Computed values

| Formula | Symmetry | Functional | Result | experiment |
|---|---|---|---|---|
| CoZn | C222$_{1}$ | r2SCAN | density 8.43 g/cm^3; energy above the convex hull of competing phases 32 meV atom⁻¹; cohesive energy 3.12 eV/atom; DOS at E$_{F}$ 0.49 per eV per atom | - |
| pyrite-type ZnO$_{2}$ | - | r2SCAN+U | heat of formation -0.99 eV/atom | formation enthalpy = -300 kJ/mol, or -1.04 eV/atom |
| Na$_{4}$WSe$_{4}$S | Pnma | r2SCAN+rVV10 | density 4.11 g/cm^3; energy above the convex hull of competing phases 56 meV atom⁻¹; cohesive energy 3.63 eV/atom | - |
| TiWO$_{5}$ | Cc | r2SCAN+rVV10 | heat of formation -2.72 eV/atom | - |